## TiZr2S3Se3 (P3m1)
MACE-MPA-0+D3(BJ) (machine-learned potential) results
VRH shear modulus G: 21.54 GPa
Hill-averaged Young's modulus: 55.21 GPa
elastic stiffness constant C11: 128.9 GPa
elastic stiffness constant C12: 28.98 GPa
elastic stiffness constant C13: 14.83 GPa
elastic stiffness constant C33: 48.79 GPa

## CdTe (R3m)
DFT-LDA results
remark: doubtful: it includes the strain energy of another functional's geometry
ΔE_f: -0.32 eV atom⁻¹
measured: CdTe (zincblende, F-43m): formation enthalpy -22.1 kcal/mol

## BaSb2O6 (P4/mmm), -1% biaxial strain parallel to (001)
HSE06 hybrid DFT results
remark: without LO-TO splitting
ω_max(Γ): 945 1/cm

## SrAu2Zn2 (I4/mmm)
rev-vdW-DF2 results
density of electronic states g(E) within roughly 0.2 eV on either side of the Fermi level: 0.424 states/eV per atom

## Nb6Cr (C2/m), +0.5% [100] uniaxial strain
HSE12s results
density of electronic states g(E) within roughly 0.2 eV on either side of the Fermi level: 0.923 states/eV per atom
strain energy: 0.123 meV per atom
uniaxial tensile stress (negative in compression): 0.741 GPa

## KTiF5 (Immm)
r²SCAN+D3(BJ)-ATM results
remark: without LO-TO splitting
ω_max(Γ): 651 1/cm

## FeSi2 (Fmmm)
r2SCAN meta-GGA results
ΔE_f: -0.10 eV atom⁻¹
measured: FeSi2 (Cmce): formation enthalpy -81.9 kJ/mol

## Zn5STe4 (Imm2)
DFT-LDA results
atomic volume: 25.2 Å³ per atom